strontium tin sulfide (Sr3Sn2S7) [Pbam, no. 55] by r²SCAN -> rigidity modulus 27.1 GPa, E-modulus 67.9 GPa, lateral contraction ratio ν 0.25, density ρ 4.05 g/cm^3, B 46.0 GPa, universal anisotropy index (5G_V/GR + KV/KR − 6) 0.08 [experimental value: Sr3Sn2S7 (orthorhombic): density 4.31 g/cm³ (calculated from X-ray cell)]
intermetallic CoNiPdPt [I-4m2, no. 119] by r²SCAN -> unscreened Drude plasma energy 5.99 eV, minimum principal-axis bare plasma energy ħω_p,min 5.87 eV, plasmonic FOM (−Re ε/Im ε) at 633 nm 0.39, absorptance averaged over the solar spectrum in the opaque limit 29 %, T_vis of a 10 nm film 16 %, hyperbolic bandwidth 0.00 eV
rubidium silver iron chloride (RbAgFeCl5) [C2/c, no. 15] by HSE -> calculated Eg (direct) 1.88 eV
MgZnF4 [C2/m] by r²SCAN+rVV10 -> effective DOS Nv (T = 300 K) 5.8e+20 cm⁻³, VB1–VB2 splitting 0.07 eV
intermetallic CoNi14Ru [Amm2, no. 38] by r²SCAN -> Vzz at the Co nucleus -1.95 ×10²¹ V/m², Co-site field-gradient asymmetry parameter 0.68, absolute value of eQV_zz/h at the cobalt nucleus 19.8 MHz, highest nuclear quadrupole resonance frequency of cobalt 4.03 MHz
Cr2CoPd9 [P4/mmm] by r²SCAN -> ρλ along the worst axis 17.7 ×10⁻¹⁶ Ω m²
intermetallic Ba5Al5Pb [P-6m2, no. 187] by r²SCAN -> volume-normalised absorption cross-section of a small spherical particle in water over 400–700 nm 15 μm²/μm³, volume-normalised absorption cross-section of a small spherical particle in water over 700–1350 nm 4.9 μm²/μm³
intermetallic LaFeCo2 [R-3m, no. 166] by r²SCAN -> mean net atomic charge of La from Bader analysis 1.38 e, mean net atomic charge of Fe from Bader analysis -0.21 e, mean net atomic charge of Co from Bader analysis -0.59 e
intermetallic Sc3MgNi4 [R-3m, no. 166] by r²SCAN -> real dielectric function ε1(633 nm) -2.9, imaginary permittivity ε″ at 633 nm 7.9
iron selenide (Fe2Se3) [C2/m, no. 12] by r²SCAN -> distance between the nearest iron and selenium atoms 2.41 Å
Sr2Ca2CoFe3O12 [Pm] by r²SCAN+U -> volume per atom 11.1 Å3/atom
intermetallic Y5Sc5Sn6 [Amm2, no. 38] by r²SCAN -> per-atom electron population of the occupied Sn(5p) states 3.3, band center ε_5p − EF of occupied Sn states -2.26 eV
lanthanum tantalum sulfide (LaTaS4) [I41/amd, no. 141] by r²SCAN+rVV10 -> pressure derivative of the band gap -17.3 meV/GPa, calculated change in band gap per unit volumetric strain 0.96 eV, calculated volume deformation potential of the minimum direct band gap 1.18 eV, B 55.1 GPa
rubidium palladium indium chloride (RbPdInCl6) [P312, no. 149] by r²SCAN+rVV10 -> ab-plane hole mass 24 m_e
intermetallic MnIrZn2 [Fm-3m, no. 225] by r²SCAN -> formation energy from the elements -0.32 eV/atom
gallium bromide (GaBr3) [P21/c, no. 14] by r²SCAN+rVV10 -> electron effective mass for density of states calculations 0.52 m_e, effective conduction band density of states (300 K) 9.4e+18 cm⁻³, energy distance from the lowest conduction band to the next 0.20 eV, hole eff. mass 3.2 m_e, hole DOS mass mdh 11 m_e, effective DOS Nv (T = 300 K) 9.3e+20 cm⁻³